DFT results

With TASK, we obtain for Ba2RhTaO6 (space group Fm-3m) (remark: doubtful) a hole conductivity effective mass (directional harmonic mean) of 2.226 m₀.

Calculations on Sr2ZnPbS4 (space group P2/m) with GLLB-SC yield a hole conductivity effective mass (directional harmonic mean) of 0.722 m₀.

With r2SCAN, we obtain for Mg2ZnC3N6 (space group C2/m) a hole conductivity effective mass (directional harmonic mean) of 0.998 m₀, a maximum zone-centre vibrational frequency of the computational cell of 2120 cm⁻¹ and an excess enthalpy over a mechanical mixture of R-3m MgCN2 and R-3m ZnCN2 of 0.879 meV per atom.

Calculations on pseudocubic Si3P4 (space group P-43m) with vdW-DF (remark: doubtful) yield a hole conductivity effective mass (directional harmonic mean) of 0.368 m₀.